Calculated properties

Q: What does r²SCAN give for N on Si's site near the interface of nitrided SiO2 on Si(001) (in the silicon, 7.6 Å away from interface 1) (remark: one site in one model; the same calculation in HSE06 missed its lab check)?
A: The E(+1/0) − EV, with EV of Si is 0.09 eV and the E(0/-1) − EV, with EV of Si is 0.67 eV.

Task: estimate the TASK on r2SCAN geometries result for substitutionally Mo-doped Zn₂SnO₄ (P₄₁₂₂) (12.5% of Zn sites, 3.1×10²¹ cm⁻³) (neutral dopants periodically arranged on sites with 6-fold oxygen coordination, undoped lattice constants from r2SCAN, SOC omitted) (remark: not checked against measurements).
Answer: Fermi level position above the conduction band edge of the undoped host in the rigid-band approximation (RBA) at the same electron count 1.801 eV and DOS at the Fermi level in the rigid-band approximation (undoped host, same electron density) 3.8e+21 per eV per cm³

Q: What does DD-r2SCAN give for a Zr–O defect pair (Zr_Ga–Oᵢ) in beta-gallium sesquioxide (lowest-energy structure taken separately for each charge) (remark: not checked against measurements)?
A: The Ω_rel for q = +1 with EF at the valence-band maximum is 15.2 Å³, the trace of the relaxation volume tensor for q = +1, EF at the CBM is 22.4 Å³, the dE_f/dε_∥ ((001) biaxial strain, tension positive, charge state +1, EF = E_VBM) is -231 meV/% and the rate of change of formation energy with axial tensile strain, stress applied along [100] only, charge +1, electron chemical potential at the valence band maximum is -30 meV/%.

Q: What does HSE06 at r2SCAN's lattice give for a N–H defect pair (N_As–Hᵢ) in gallium monoarsenide (charge 0, C3v symmetry, local vibrational mode: the highest of 4, mainly a stretch of N-H)?
A: The harmonic mode frequency ω (64-site supercell, Brillouin zone sampled at one point) is 3023 cm⁻¹.

Task: estimate the RPBE on rescaled r2SCAN geometries result for Cl in an interstitial position (Clᵢ) in hexagonal niobium(III) nitride in P6̄m2, No. 187 (kick-out configuration with Cl on the N site, in equilibrium with 1 bar HCl and 1 bar H₂, provided no compound precipitates) (remark: not checked against measurements; the small cell strains the interstitial, raising its energy).
Answer: log10 of the chlorine solubility (atoms per host atom) at 100 °C -126.4, log10 of the chlorine solubility (atoms per host atom) at 400 °C -72.3 and log10 of the chlorine solubility (atoms per host atom) at 800 °C -47.2

Q: What does rev-vdW-DF2//r2SCAN+rVV10 give for the reaction O-H* + O-InMe2* → (O)2InMe* + CH4 (later ligand exchange; following O-H* + InMe3 → O-InMe2* + CH4; the grafted In is bonded to one O and one OH of the surface) on hydroxylated monoclinic HfO2(-111), with 2.3 terminal OH and 2.3 bridging OH per nm² (1.31 nm² cell) (remark: not checked against measurements)?
A: The E(separated products) − E(initial state) is 0.49 eV, the energy change to the adsorbed products, before desorption is 0.31 eV and the desorption energy of the gas-phase product is 0.18 eV.

Q: What does HSE give for an As–vacancy defect pair (As_Ge–V_O) in rutile germanium(IV) oxide (charge 0, spin 1/2, about Cs symmetry, nucleus: O with 3 Ge at 1.85 to 1.94 Å, 1.94 Å from the atom with the most spin) (remark: this charge is never the stable one)?
A: The isotropic hyperfine parameter a for ¹⁷O is -75.5 MHz, the anisotropic ¹⁷O hyperfine coupling constant b (A∥ = a + 2b) is -10.5 MHz, the ¹⁷O quadrupolar coupling constant CQ is 7.72 MHz, the quadrupole asymmetry parameter is 0.27, the ∫(ρ↑ − ρ↓) dV over the atom's Voronoi cell is 0.069 electrons and the s-projected spin magnetization within the atom's PAW sphere is 0.008 electrons.

Task: estimate the HSE06 on r2SCAN geometries result for Cl-doped MgZnO₂ (Pmc2₁), 3.12% Cl_O, 1.3×10²¹ cm⁻³ (ordered alloy, periodic array of neutral dopants, site beside 2 Mg and 2 Zn, at the undoped r2SCAN lattice, site symmetry m, no spin-orbit coupling) (remark: this method missed its lab check; another form is close in energy, and other methods may prefer it).
Answer: theoretical band-gap change ΔEg for jellium electron doping of the pure host to the same carrier concentration -0.164 eV, optical band gap widening (undoped host, same electron concentration, jellium background) 0.994 eV, optical effective mass of the undoped host with the same number of electrons added in a jellium background 0.473 m0 and Drude plasma frequency of the pristine host with the same electron concentration and a uniform compensating background 1.96 eV

Q: What does GGA-PBEsol give for the B step edge (close-packed, triangular microfacet) on the (111) face of cubic nickel in Fm3̄m, No. 225 (no reconstruction, monolayer-high) (remark: the same calculation in r2SCAN+rVV10 missed its lab check)?
A: The isolated-step energy per unit length (extrapolated from terrace widths of 4.9 to 13.4 Å) is 169.3 meV/Å.

Task: estimate the r2SCAN+rVV10 result for the reaction In-O + H2 → In-H + H-O of one molecule with one In-O bond in amorphous InGaZnO4 (at one 2.09 Å bond picked for a low transition state, with the attacked In bonded to 5 O, and the leaving O to 1 Zn and 2 In at angles of 93° and 132° to the bond) (remark: a learned potential made the glass).
Answer: theoretical electronic gap of the cell at k = 0 before the gas molecule enters 1.49 eV and theoretical Γ–Γ gap of the periodic cell at the reactant-complex geometry 1.47 eV

Task: estimate the r2SCAN+rVV10 result for an N atom (in C8H21N2Si; bonded to 2 C and Si) of reacted SiH2(NEt2)2 (split into C8H21N2Si (on N and Si) and H (on Si)) on clean (0001) surface of β-Si₃N₄ (adsorption density 0.67 nm⁻²) (remark: the surface is metastable, as it has a lower form; other products may be lower).
Answer: smallest bond length d(N–C) 1.43 Å, distance from N to its farthest bonded C neighbor 1.47 Å, N–Si bond length 1.72 Å and height relative to the topmost heavy atom of the surface before adsorption 2.4 Å

Task: estimate the HISS result for oxygen vacancy in amorphous In–Sn–Zn–O (In:Sn:Zn = 4:1:1) (21 sampled electron trap sites, EF at the CBM) (remark: a learned potential made the glass; not checked against measurements).
Answer: proportion of sites with a stable charge of +2 86 % and proportion of sites with a stable charge of 0 14 %

Q: What does r²SCAN give for a Zn atom (bonded to 4 O at 1.84 to 2.07 Å) in amorphous oxide of Ga and Zn in the atomic ratio 2:1 (quenched structure 5, no defects) (remark: such values missed their lab check; a learned potential made the glass)?
A: The ⁶⁷Zn quadrupole coupling constant (C_Q) is -30.6 MHz and the η (EFG) is 0.29.

Q: What does RPBE give for volume diffusion of Th in fcc Ir (remark: the same calculation in r2SCAN missed its lab check)?
A: The Em of the Th–vacancy complex on Ir sites is 2.35 eV.

Task: estimate the LAK on r2SCAN geometries result for an H atom (of a hydroxyl; nearest O at 0.977 and 1.98 Å; its O has In at 2.14 Å (which has 5 O), In at 2.20 Å (6 O)) at interstitial H (charge +1; as a hydroxyl; nearest metals In at 2.6 Å, Ga at 2.7 Å, In at 2.7 Å, In at 3.3 Å and In at 3.4 Å) in amorphous In-Ga-Zn oxide (In:Ga:Zn = 10:1:1) (remark: such values missed their lab check, which had only other elements; a learned potential made the glass; includes a lasting rearrangement of the glass).
Answer: C_Q(²H) 0.259 MHz and η (EFG) 0.09

Q: What does r²SCAN give for a Si–O defect pair (Si_La–Oᵢ) in hexagonal lanthanum sesquioxide in P3̄m1, No. 164 (charge -1, at a 4-fold site of O, C1 but nearly Cs symmetry, local vibrational mode: the 2nd highest of 5) (remark: its lab check passed, but had no case like this; the structure may be metastable in r2SCAN)?
A: The harm. freq. is 800 cm⁻¹ and the harmonic LVM frequency ω with ³⁰Si instead of ²⁸Si as the defect Si atom is 788 cm⁻¹.